Calculated properties

Compound; Space group; Case; Theory; Remark; Result
the aqueous cleavage of the Si-Si bond of SiHF-Si on an edge of a ten-atom cage cut from silicon and capped with H, as on a (100) face (a cluster model of silicon) by HF2⁻; -; 3 further explicit waters, etchant at 1 mol/L, associative path; ωB97M-V/SMD//B3LYP-D4; "this method missed its lab check; no saddle was found, so a constrained structure stands in for it"; activation free energy from the separated reactants to the first transition state (Si–F bond formation) at 25 °C 39.7 kJ mol⁻¹
amorphous In-Ga-Zn oxide (In:Ga:Zn = 1:1:2); -; "In atom (bonded to 6 O; 3.59 Å from the defect) at interstitial H (charge -1; as H on metal; nearest metals Zn at 1.8 Å, In at 1.9 Å, Zn at 2.9 Å, Ga at 3.0 Å and Zn at 3.2 Å)"; LAK on r2SCAN geometries; "such values missed their lab check, which had only other elements; a learned potential made the glass; usually not the lowest form at this charge"; C_Q(¹¹⁵In) -122 MHz
TiN (100), bare; -; "reaction MoO2Cl2 → MoO2Cl* + Cl* at a full inhibitor layer of 1,2,4-triazole (bound by triazole → C2H2N3* + ½ H2; 5.6 per nm²), surface cell area 1.78 nm²"; r2SCAN+rVV10; not checked against measurements; "transition-state energy referenced to the reactants at infinite separation 0.90 eV; activation barrier relative to the adsorbed state 1.88 eV; shift of the transition-state energy by the inhibitor, inhibited less uninhibited surface, each at its best site 4.85 eV; reaction energy with the products still adsorbed, referenced to the separated reactants -0.44 eV"
Ti substituting for one Ru atom 0.8 Å beneath the stepped Ru(101̄5) surface; -; -; BEEF-vdW on rescaled rev-vdW-DF2 geometries; the same calculation in rev-vdW-DF2 missed its lab check on pure metals; "Ti_Ru defect formation energy with chemical potentials from solid Ti and solid Ru -1.55 eV; solute segregation energy (zero at the corresponding site 3.9 Å deep, negative where this site is more stable) -0.34 eV"
MoP; P-6m2; free-standing 0.83 nm diameter [2-1-10] nanowire, 12 atoms per repeat, as Mo6P6; PBEsol on rescaled r2SCAN geometries; functionals differ widely on its moments; g(EF), electronic density of states per atom at the Fermi level 0.718 states/(eV atom)
brookite TiO2 with 1 Hf for Ti in 16 formula units; -; stress-free, space group P1; r2SCAN+rVV10; "not checked against measurements; the brookite cell's phonons weren't tested"; "lattice constant along the shortest axis 5.147 Å; intermediate unit-cell dimension 5.461 Å; largest lattice constant 9.211 Å; V/f.u. 32.36 Å³; greatest distance of any atom from its ideal site 0.16 Å"
0°-aligned H-MoTe₂ homobilayer with the top layer's anions over the bottom layer's cations (AbA BcB); -; under +1% biaxial strain, stacking listed bottom to top, anions in uppercase; rev-vdW-DF2; not checked against measurements; "electrostatic potential difference (vacuum above minus vacuum below) -63.5 mV; wavenumber of the rigid-layer shear mode 16.5 cm^-1; layer-breathing mode (LBM) frequency for rigid layers 24.8 cm^-1; splitting between the two highest valence bands at K 73 meV; average electrostatic potential at the top-layer atoms relative to the bottom-layer atoms -60.3 mV"
Yb-doped wurtzite GaN with Yb on 16.7% of cation sites; -; 0 GPa, Ga₄₀Yb₈N₄₈ quasirandom supercell, single configuration; DFT (LDA); not checked against measurements; "static relative permittivity εr normal to c at constant strain 10.36; c-axis static dielectric constant, strain-clamped 12.08"